DFT results

[PBEsol] α-cristobalite SiO2(101) with 4.9 single silanols per nm², band of the torsion of OH bonded to Si (one mode per cell) at the reacting site after the step O-Ru(C5H5)* + H2O → O-Ru(OH)* + CpH (earlier: RuCp2 binds at O-H and loses Cp as CpH), 1.6 nm² cell (remark: such values missed their lab check in r2SCAN+rVV10; the product may have lower forms): ω_harm = 811 cm-1
[PBEsol] OH-covered monoclinic HfO2(-111) (2.3 terminal OH nm⁻², 2.3 bridging OH nm⁻²), band of the scissor of CH2 bonded to C and Si (one mode per cell) at the reacting site after the step O-H* + Si(nPr)Cl3 → O-Si(nPr)Cl2* + HCl, cell area 1.3 nm² (remark: such values missed their lab check in r2SCAN+rVV10; the product may have lower forms): ω_harm = 1366 cm-1
[r²SCAN+rVV10] AlN(10-10) fully covered with Al–OH and N–H groups (one adsorbate per top-layer Al or N), loss peak (mostly the O-H stretch of weakly hydrogen-bonded OH bonded to Al) in the infrared difference spectrum (after less before, reacting groups only, field normal to the surface, 20 cm-1 line width) of the step O-H* + HfCl4 → O-HfCl3* + HCl, cell area 0.9 nm² (remark: the product may have lower forms): ω_harm = 3751 cm-1
[r²SCAN+rVV10] clean Ir(111), band of the Ge-H stretch of GeH3 bonded to Ir (2 modes per cell) at the reacting site after the step GeH4 → GeH3* + H*, cell area 1.0 nm² (remark: such values missed their lab check in r2SCAN+rVV10; the product may have lower forms): intensity-weighted band centre (harmonic) = 2083 cm-1, anharmonic frequency (Morse estimate) = 2001 cm-1, harmonic frequency with H replaced by D = 1481 cm-1
[rev-vdW-DF2] Ru(0001), with a quarter layer of O in hcp hollows (2×2), band of the C-H stretch of CH3 bonded to C (the higher in wavenumber of 2 such; one mode per cell) at the reacting site after the step ZnEt2 → ZnEt* + Et*, 1.0 nm² cell (remark: such values missed their lab check in r2SCAN+rVV10; the product may have lower forms): ω_harm = 2923 cm-1
[r²SCAN+rVV10] Si0.5Ge0.5(100), with OH on each dimer's Si and H on its Ge, on alternate sides of the row, band of the O-H stretch of weakly hydrogen-bonded OH bonded to Si (2 modes per cell) at the reacting site after the step O-H* + SiMe3(NMe2) → O-SiMe3* + HNMe2, 1.2 nm² cell (remark: one random arrangement of the alloy; the product may have lower forms): intensity-weighted band centre (harmonic) = 3760 cm-1, harmonic frequency with H replaced by D = 2737 cm-1
[r²SCAN+rVV10] otherwise H-terminated Si(001)-2×1, gain peak (mostly the symmetric Si-H stretch of SiH3 bonded to Si) in the infrared difference spectrum (after less before, reacting groups only, field normal to the surface, 20 cm-1 line width) of the step SiH3CH3(g) → SiH3* + CH3* (at the two atoms of one dimer (bare Si and bare Si)), cell area 2.4 nm² (remark: the product may have lower forms): ω_harm = 2191 cm-1
[r2SCAN] CuAu-I ordered InGaAs2 [P-4m2], Zn–Si complex (ZnGa–SiIn), In and Ga in alternate (001) planes (the real alloy is mostly random), charge 0, C1 symmetry, local vibrational mode: the 3rd highest of 3: harmonic vibrational wavenumber = 347 cm-1, ω_harm (64-site cell, 1 k-point) = 342 cm-1, ω_harm (defect ²⁸Si → ³⁰Si) = 338 cm-1
[PBEsol] NH2/NH-terminated β-Si3N4(0001) (6.0 NH2 nm⁻², 6.0 NH nm⁻²), band of the antisymmetric C-H stretch of CH3 bonded to N (the lower in wavenumber of 2 such; 4 modes per cell) at the reacting site before the step N-Hf(NH2)(NMe2)2* + NH3 → N-Hf(NH2)2(NMe2)* + HNMe2 (earlier: Hf(NMe2)4 binds at N-H and loses NMe2 as HNMe2, then NH3 replaces the grafted group's NMe2 with NH2, releasing HNMe2), cell area 1.5 nm² (remark: such values missed their lab check in r2SCAN+rVV10): intensity-weighted band centre (harmonic) = 2865 cm-1
[r2SCAN] wurtzite gallium nitride [P63mc], P–P complex (PN–PN), charge +2, Cs symmetry, local vibrational mode: the 4th highest of 4, in a phonon gap (remark: its lab check passed, but had no case like this): harmonic vibrational wavenumber = 435 cm-1
[RPBE at r²SCAN's lattice] wurtzite zinc oxide [P63mc], S–Cu complex (SO–CuZn), charge +2, C1 symmetry, local vibrational mode: the 3rd highest of 3 found about its light atoms, mostly of atoms other than the defect's S, in a phonon gap (remark: its lab check passed, but had no case like this): harmonic vibrational wavenumber = 297 cm-1
[PBEsol at r²SCAN's lattice] ZB gallium arsenide, Zn–B complex (ZnGa–BGa), charge -1, Cs symmetry, local vibrational mode: the 3rd highest of 3: ω_harm (64-site cell, 1 k-point) = 474 cm-1